First-principles data

ordered Ge<sub>0.25</sub>Si<sub>0.75</sub> [Pmm2]
functional: DFT-PBEsol
computed widest gap near the Fermi level: 0.351 eV
computed gap between filled and empty levels: 0.351 eV

4H-silicon carbide, B on the C site (B<sub>C</sub>) (site 2 of 2), under -1% of biaxial strain in the (0001) plane, 1 in 16
functional: DFT-PBE
computed widest gap near the Fermi level: 1.428 eV
computed gap between filled and empty levels: 0.000 eV
expt.: undoped SiC (4H, P63mc): band gap 3.2 eV (300 K)